First-principles data

formula  symmetry  case  theory  result
beta-MoSi$_{2}$  P6$_{2}$22  +2.4% uniaxial strain along [1-100]  DFT-LDA  lowest zone-centre optic mode frequency (negative when imaginary) 197.9 1/cm
monoclinic Al$_{6}$N$_{5}$P  Cm  -  SevenNet-0 (machine-learned potential)  ΔE$_{f}$ -1.11 eV atom⁻¹